DFT results

[GFN1-xTB (tight binding)] In₅GaN₆ (P31m): excess enthalpy over a mechanical mixture of P63mc InN and P63mc GaN = -32.92 meV atom⁻¹